Formula, Space group, Functional, Result
Ta-Fe-Al compound TaFe₄Al, #216, DFT (r2SCAN), "ε″ (interband, 3 eV) 18; ε″ (interband, 5 eV) 9.4"
Sr-La-Pt compound SrLa₂Pt, #160, DFT (r2SCAN), "ε″ (interband, 3 eV) 4.7; ε″ (interband, 5 eV) 5.1"
La-Mg-Pd-Au compound La₃Mg₃Pd₂Au, #189, DFT (r2SCAN), "ε″ (interband, 0.5 eV) 86; ε″ (interband, 0.75 eV) 52; ε″ (interband, 1 eV) 35; ε″ (interband, 1.25 eV) 21; ε″ (interband, 1.5 eV) 24; ε″ (interband, 2 eV) 14"
Ni-Ir-Zn compound NiIr₂Zn₄, #139, DFT (r2SCAN), "ε″ (interband, 3 eV) 9.3; ε″ (interband, 5 eV) 7.9"
La-Fe-Ga compound La₂FeGa₆, #225, DFT (r2SCAN), "ε″ (interband, 3 eV) 18; ε″ (interband, 5 eV) 10"
CsCl-type ScCd, -, DFT (r2SCAN), "ε″ (interband, 0.5 eV) 0.76; ε″ (interband, 0.75 eV) 3.3; ε″ (interband, 1 eV) 12; ε″ (interband, 1.25 eV) 21; ε″ (interband, 1.5 eV) 21; ε″ (interband, 2 eV) 15"
WCr2Al, Fm-3m, DFT (r2SCAN), "ε″ (interband, 0.5 eV) 27; ε″ (interband, 0.75 eV) 25; ε″ (interband, 1 eV) 26; ε″ (interband, 1.25 eV) 21; ε″ (interband, 1.5 eV) 20; ε″ (interband, 2 eV) 18"
Ca-Ag-Ga compound Ca₂AgGa₇, #115, DFT (r2SCAN), "ε″ (interband, 0.5 eV) 19; ε″ (interband, 0.75 eV) 38; ε″ (interband, 1 eV) 23; ε″ (interband, 1.25 eV) 29; ε″ (interband, 1.5 eV) 25; ε″ (interband, 2 eV) 26"
Sr-Ag-Zn compound SrAg₆Zn₂, #123, DFT (r2SCAN), "ε″ (interband, 3 eV) 2.3; ε″ (interband, 5 eV) 4.3"
Ca-Pd-Ga compound Ca₂PdGa, #160, r2SCAN+rVV10, "ε″ (interband, 3 eV) 2.9; ε″ (interband, 5 eV) 3.6"
Mn-Ru compound MnRu₃, #194, DFT (r2SCAN), "ε″ (interband, 3 eV) 33; ε″ (interband, 5 eV) 8.2"
Y2Rh3IrGa4, P-4m2, DFT (r2SCAN), "ε″ (interband, 3 eV) 10; ε″ (interband, 5 eV) 6.4"
Zr-Fe-Rh compound Zr₄FeRh, #97, DFT (r2SCAN), "ε″ (interband, 3 eV) 16; ε″ (interband, 5 eV) 9.5"
Co-Be compound CoBe₁₂, #139, DFT (r2SCAN), "ε″ (interband, 0.5 eV) 18; ε″ (interband, 0.75 eV) 22; ε″ (interband, 1 eV) 31; ε″ (interband, 1.25 eV) 31; ε″ (interband, 1.5 eV) 25; ε″ (interband, 2 eV) 18"
MgRuPtAl, F-43m, DFT (r2SCAN), "ε″ (interband, 0.5 eV) 28; ε″ (interband, 0.75 eV) 15; ε″ (interband, 1 eV) 11; ε″ (interband, 1.25 eV) 9.9; ε″ (interband, 1.5 eV) 13; ε″ (interband, 2 eV) 17"
Cr-Rh-Ga compound CrRhGa₂, #225, DFT (r2SCAN), "ε″ (interband, 0.5 eV) 19; ε″ (interband, 0.75 eV) 23; ε″ (interband, 1 eV) 22; ε″ (interband, 1.25 eV) 19; ε″ (interband, 1.5 eV) 16; ε″ (interband, 2 eV) 17"
Mg-Pd-Au compound Mg₆PdAu₂, #164, DFT (r2SCAN), "ε″ (interband, 3 eV) 5.6; ε″ (interband, 5 eV) 2.7"
silver palladium selenide (AgPd₆Se₈), #148, DFT (r2SCAN), "ε″ (interband, 0.5 eV) 42; ε″ (interband, 0.75 eV) 29; ε″ (interband, 1 eV) 32; ε″ (interband, 1.25 eV) 28; ε″ (interband, 1.5 eV) 23; ε″ (interband, 2 eV) 19"
scandium ruthenium rhodium boride (ScRuRh₂B), #123, DFT (r2SCAN), "ε″ (interband, 3 eV) 24; ε″ (interband, 5 eV) 10"
Ta-Ag-Al compound TaAgAl, #11, DFT (r2SCAN), "ε″ (interband, 3 eV) 16; ε″ (interband, 5 eV) 10"
SrNi12Si6, R-3m, DFT (r2SCAN), "ε″ (interband, 0.5 eV) 70; ε″ (interband, 0.75 eV) 48; ε″ (interband, 1 eV) 34; ε″ (interband, 1.25 eV) 25; ε″ (interband, 1.5 eV) 19; ε″ (interband, 2 eV) 16"
barium rhodium phosphide (BaRh₂P₂), #139, DFT (r2SCAN), "ε″ (interband, 3 eV) 9.6; ε″ (interband, 5 eV) 6.6"
TiNb2P, Cmcm, DFT (r2SCAN), "ε″ (interband, 3 eV) 19; ε″ (interband, 5 eV) 10"
thallium iron osmium oxide (TlFeOsO₆), #149, r2SCAN+U, "ε″ (interband, 3 eV) 6.1; ε″ (interband, 5 eV) 3.8"